First-principles data

According to TASK on r2SCAN geometries, InAlP2 (P-4m2) with Ge on 6.25% of the Al sites (6.8×10²⁰ cm⁻³) (ordered alloy, periodic array of neutral dopants, at the undoped r2SCAN lattice, no spin-orbit coupling) (remark: not checked against measurements) has a calculated mean energy of the minority-spin Ge s level in the gap (above the valence band edge) of 2.30 eV, a calculated bottom of the minority-spin Ge s level in the gap (above the valence band edge) of 2.17 eV, a calculated top of the minority-spin Ge s level in the gap (above the valence band edge) of 2.38 eV, a filling of the minority-spin Ge s level in the gap of 0.0 % and a share on Ge of the minority-spin Ge s level in the gap of 30 %.